Compound; Symmetry; Functional; Result
La2WO6; Pbca; r2SCAN; "zz component of the W electric-field-gradient tensor in its principal axis system 32.3 ×10²¹ V/m²; asymmetry parameter of the electric field gradient at W 0.99"
Pd6ZnSb; P4/mmm; r2SCAN; "absolute value of eQV_zz/h at the antimony nucleus 10.7 MHz; highest NQR transition frequency for Sb 3.22 MHz"